Computed values

## Ta (space group #229), (210) surface, miscut from (110), without reconstruction
RPBE on rescaled PBEsol geometries results
remark: not checked against measurements
work function φ: 3.95 eV
lab value: Ta (Im-3m): work function 4.2 eV (approximate value)